First-principles data

formula  symmetry  case  method  remark  result
single gas-phase pair of neutral Zn and Tc atoms  -  most stable electronic state found, E = 0 for the dissociated atoms  scalar-relativistic Hartree-Fock  not checked against measurements  two-body interaction energy at 0.7 Å separation 586.3 eV; two-body interaction energy at 0.8 Å separation 344.9 eV; two-body interaction energy at 0.9 Å separation 214.2 eV; two-body interaction energy at 1 Å separation 137.8 eV; two-body interaction energy at 1.1 Å separation 90.47 eV; two-body interaction energy at 1.2 Å separation 60.27 eV
perovskite SrTiO3 with 1 Zn for Ti and 2 Ta for Ti in 4 formula units  -  lowest arrangement found, stress-free, space group P1, pseudocubic axes a ≤ b ≤ c  GGA-PBEsol  not checked against measurements  lattice constant a 3.961 Å; cell parameter along the b axis 3.965 Å; lattice parameter c 3.969 Å; V/f.u. 62.34 Å³; average M–X–M angle between connected octahedra 163.5 °; largest cell-angle deviation Δθ_max from 90° 0.2 °
reaction Rh(acac)(cod)* → Rh(CH3C(O)CHC(CH2)O)(cod)* + H* on Rh(211)  -  acac: acetylacetonate, cod: 1,5-cyclooctadiene  rev-vdW-DF2  -  breaking C-H bond distance at the TS 1.44 Å; imaginary frequency of the transition state (magnitude, rigid slab) 747 1/cm; Bader charge on the adsorbate in the transition state (net) -0.32 e; E_ZPE(TS) − E_ZPE(IS) -0.11 eV
the gas-phase dissociative electron attachment e⁻ + Ta(NtBu)(NH2)3 → Ta(NH2)3⁻ + NtBu  -  -  B2GP-PLYP-D3(BJ)//ωB97X-D3(BJ)  not checked against measurements; spin-contaminated  thermodynamic energy threshold E_thr at 0 K 6.60 eV
splitting by F⁻, with water as the solvent, of the Ti–N bond in the Ti(OH)3-NH2 cluster used to model the oxidised surface of a nitride of titanium  -  pathway with the entering group first bound to the metal, at 1 M etchant with 3 more explicit waters  DLPNO-CCSD(T)/CBS//B3LYP-D4 plus ωB97M-V/SMD solvation  this method missed its lab check; the change with temperature is unreliable; the metal has fewer neighbors than in many solids, so may react far more easily than its film; the metal may hold too few waters; ωB97M-V's barriers on metals are below measured ones  log10 of the Eyring rate constant per bond (s⁻¹) at 80 °C and 1 M etchant 8.0
diffusion of the Si self-interstitial along the (131) twin boundary in C54 TiSi2  -  with a the shortest axis and c the longest  GGA-PBEsol  not checked against measurements  migration barrier Em, [10-1] direction 0.51 eV; migration activation energy in-plane, at right angles to [10-1] 0.51 eV; minimum migration barrier over directions, relative to the bulk value 0.41 eV; migration barrier in the easiest direction minus the bulk's, plus the segregation energy 0.17 eV
the gas-phase reaction Al(C2H5)2(CH3O) → AlH(C2H5)(CH3O) + C2H4  -  -  optB88-vdW//PBE0-D3(BJ)  the same calculation in ωB97M-V missed its lab check  ΔrH(298 K) 109.8 kJ mol⁻¹
vapor-phase WOCl4(C2H4) splitting into neutral WOCl4 and C2H4 fragments  -  -  r2SCAN-D4//ωB97X-D3(BJ)  not checked against measurements  0 K bond dissociation energy 0.23 eV
wurtzite AlN  P63mc  interstitial H, net spin 1 μB at charge 0 and 0 μB at charge -1  r²SCAN  one charge is never the lowest (negative U); such barriers missed their lab check, and real ones can be far lower  classical electron capture barrier at charge 0 from the configuration coordinate diagram 0.54 eV; Eb (Marcus), electron capture, q = 0 0.71 eV; height of the crossing point above the initial-state minimum in the configuration coordinate diagram, hole capture at q = -1 0.24 eV; Marcus barrier for hole capture in charge state -1 0.10 eV
monoclinic (P21/c) HfO2 with Sm on 18.8% of the cation sites and compensating vacancies on 4.69% of the O sites  -  stress-free, one quasi-random Hf26Sm6O61 cell  HSE06  not checked against measurements  pseudocubic lattice parameter, shortest axis 5.223 Å; intermediate-length cell edge in the pseudocubic setting 5.226 Å; pseudocubic long-axis length 5.359 Å
cubic GaP  -  oxygen atom occupying a phosphorus lattice site (O_{P}), lowest-energy structure taken separately for each charge  HSE06  not checked against measurements  lowest principal elastic dipole moment at charge +1 and EF = Ev (positive sign: defect expands the lattice) -8.7 eV; P2 (principal elastic dipole components ordered P1 ≤ P2 ≤ P3, positive = expansive), q = +1, EF = E_VBM -8.7 eV; largest principal elastic dipole component, q = +1, Fermi level referenced to and set at the VBM (positive sign for lattice dilation) 1.2 eV
MoSi2(10-11) surface reaction MoOCl* → MoO* + Cl* (hexagonal crystal structure, Si-terminated slab)  -  -  harmonic transition-state theory on optB88-vdW//rev-vdW-DF2  the same calculation in rev-vdW-DF2 missed its lab check on barriers  log₁₀ of the forward rate constant kf (s⁻¹) at 200 °C 2.7; log₁₀ of the forward rate constant kf (s⁻¹) at 300 °C 4.5; log₁₀ of the forward rate constant kf (s⁻¹) at 400 °C 5.7; log₁₀(k_−1/s⁻¹), reverse step, per site with θ = 1 for each reacting adsorbate, T = 300 °C 7.0
Ca-substituted polar orthorhombic Hf0.5Zr0.5O2 with Ca on 3.12% of cation sites and 1.56% of the O sites vacant to compensate it  -  one Zr16Hf15CaO63 quasi-random supercell as a single-domain (111) film, equibiaxial strain of +1%, Voigt axes set with 1 on the long axis and 3 on the polarization vector counted from the fluorite structure  r2SCAN+rVV10  -  frozen-ion piezoelectric stress coefficient e33 0.59 C/m²; e33 (internal-strain contribution) -1.85 C/m²; clamped-ion C33 421 GPa
gas-phase dissociative electron attachment e⁻ + Co(allyl)(CO) → Co(CO)⁻ + allyl  -  -  ωB97M-V//ωB97X-D3(BJ)  not checked against measurements; spin-contaminated  thermodynamic energy threshold E_thr at 0 K 2.03 eV
polar o-ZrO2 with 6.25% of the cations replaced by Ge  -  (111) film, -2% biaxial strain, Zr30Ge2O64 SQS cell, homogeneous polarization switching via Pbcm with O crossing the cation planes  r²SCAN  not checked against measurements  energy barrier to polarisation reversal, ΔEb 134.1 meV per formula unit; E_reversed − E_initial (dopants fixed in place) -9.4 meV per formula unit; Ps along c (ΔP/2) 77.3 μC cm⁻²
polar o-ZrO2 with 6.25% of the cations replaced by Ti  -  one Zr30Ti2O64 quasi-random supercell as a single-domain (001) film, equibiaxial strain of -3%, Voigt axes set with 1 on the long axis and 3 on the polarization vector counted from the fluorite structure  LDA  not checked against measurements; functionals disagree widely  effective thin-film piezoelectric coefficient d33,f (substrate-clamped, along the surface normal) -1.82 pm/V
substitutional Zn at the Sc site 0.2 Å below the Al/Sc-terminated Al3Sc(111) surface  -  -  r2SCAN+rVV10 on rescaled rev-vdW-DF2 geometries  the same calculation in rev-vdW-DF2 missed its lab check on pure metals  formation energy of substitutional Zn on the Sc site (referenced to the elemental solids) 2.01 eV; energy of the impurity at this site relative to the same kind of site 4.9 Å deep (negative means more stable here) -0.98 eV
the reaction HF* → F* + H* on Co(0001)  -  -  rev-vdW-DF2  not checked against measurements  ΔE of reaction with adsorbates at infinite separation -0.89 eV
the aqueous cleavage of the Ge-Si bond of Ge(OSiH3)(SiH3)2-SiH3 (a cluster model of SiGe under its native oxide) by HF2⁻  -  3 further explicit waters, etchant at 1 mol/L, associative path  ωB97M-V/SMD//B3LYP-D4  this method missed its lab check; the change with temperature is unreliable; ωB97M-V's barriers for Ge and SiGe are far above those from measured etch rates  ΔG‡(80 °C, largest rise from reactants or any earlier minimum) 155.3 kJ mol⁻¹; log10 of the Eyring rate constant per bond (s⁻¹) at 80 °C and 1 M etchant -10.1
clean (100) surface of TiN  -  reaction MoO2Cl2 → MoO2Cl* + Cl* at a full inhibitor layer of butanal (bound by butanal → C4H7O* + ½ H2; 5.6 per nm²), in-plane cell area 1.78 nm², pressure of the gas 10 Pa  transition-state theory on optB88-vdW//r2SCAN+rVV10  not checked against measurements; from a constrained structure, not a true saddle; the top may be a constrained point on the way into the layer; with estimated vibrations  log10(k_−1/s⁻¹) for the reverse step at 400 °C 4.7
fluorinated α-Al2O3(0001), with 15.3 bridging F per nm², after replacing 1.5 O per nm² by 2 F each  -  reaction O(surface) + F2(g) → 2 F(surface) + 1/2 O2(g), 1.37 nm² slab cell  HSE06//r2SCAN+rVV10  not checked against measurements; a rebuilt layer, which a real surface needn't reach  integral reaction energy at this coverage, averaged from zero coverage -3.27 eV
Co2(CO)8 on an initially clean (111) surface of CoSi2, topmost layers Si-Co-Si  -  coverage 0.91 per nm², reacted: split into 2 × CoC4O4 (on Co and Si), 1 Co-Co bond opened  r2SCAN+rVV10  not checked against measurements; other products may be lower  reactive adsorption energy E_ads vs. gas-phase adsorbate (more negative = stronger binding) -3.24 eV
first saddle point on the reaction path for Si–O bond breaking by water with HF assistance in the water-solvated SiO2 model cluster Si(OH)3-OSi(OH)3  -  3 further explicit waters, etchant at 1 mol/L, associative path; at this point: Si-O forms and 2 H transfers  ωB97M-V/SMD//B3LYP-D4  -  Si-O Wiberg bond order (bond to the leaving group) 0.64; charge of the central Si in Knizia's intrinsic atomic orbital scheme 1.88 e; q_IAO(leaving O) -1.03 e; Si-O Wiberg bond order (forming bond) 0.45
Gd-Ta co-doped Pbcn Hf0.5Zr0.5O2 (3.12 cat.% Gd, 3.12 cat.% Ta)  -  unstressed, disorder represented by a single Hf15Zr15GdTaO64 quasirandom cell  r²SCAN  not checked against measurements  pseudocubic lattice parameter, shortest axis 4.958 Å; intermediate-length cell edge in the pseudocubic setting 5.232 Å; pseudocubic long-axis length 5.733 Å